Compound; Symmetry; System; Theory; Remark; Density of states within about 0.4 eV of the Fermi energy [states/eV per atom]
Ti5In3; #193; Cd_In defect, substitution level 1/12; HSE06; -; 0.807
TaPd9Ga2; #123; -; r²SCAN; -; 0.428
ZrPd2P2; P-3m1; neutral P-on-Pd antisite, 30-atom cell; HISS; -; 0.386
Ca2Pt4Ga3Al; #115; neutral V_Ca defect, 30 atoms per supercell; rev-vdW-DF2; -; 0.411
Ti5V2C3; #166; B_C defect (site 1 of 2), substitution level 1/12; r2SCAN+D3(BJ)-ATM; doubtful: the cells may differ in a second way, such as a distortion that only some of them made, so their differences needn't come from the stated change; 0.752
In6Se3S5; #160; Pb_In defect (next to 4 S), substitution level 1/12; r²SCAN; -; 0.279
La2Ni4InGa3; #115; neutral La_Ga defect (4-fold site), 30 atoms per supercell; HISS; -; 0.515
HfZrTiN2; Cm; -; LDA; -; 0.457
Ti2Al2Hf2C5; #166; neutral V_Ti defect, 33 atoms per supercell; vdW-DF; -; 0.189
PdSn5; #69; Zn_Pd defect, substitution level 1/4; LDA; -; 0.448
Sc5P4O; #79; Ta_Sc defect (13-fold site), 20% Ta doping; r²SCAN; -; 0.433
Si2GeSn; #25; As_Sn defect (next to 2 Ge and 2 Sn), substitution level 1/8; PBEsol; -; 0.174